Simulation summary

When N4 Si2 V1 [P6_3/mmc] (double counting: fixed, bands: pbesol, kelvin: 600) is calculated with PBEsol+DMFT at 600 K with a fixed double counting, paramagnetic, the energy gap from paramagnetic DMFT is 0.0 eV, the DMFT quasiparticle mass enhancement m*/m_b is 1.85, the DMFT Sommerfeld coefficient C_el/T per formula unit is 14.9 mJ/(mol K²), the largest screened local moment along one axis from paramagnetic DMFT is 0.53 μB and the largest equal-time local moment along one axis in DMFT is 1.70 μB.
We ran the RPA on a reaction (on r2SCAN's orbitals) on Bi1 Ca1 O5 P1 [P-1] (reaction: cathode_Li) and found that its average discharge voltage to a 1.5 V cutoff vs. Li metal (RPA) is 2.43 V.
When Ba1 Ni1 Te2 [Cmcm] is calculated with DFT-r2SCAN, the crystal density is 5.72 g/cm3, the atomization energy per atom is 3.78 eV atom⁻¹ and the D(E_F) is 0.12 per eV per atom.
When Cu1 F8 Ta1 [Cmcm] is calculated with r2SCAN+rVV10, the formation energy from the elements is -2.74 eV atom⁻¹.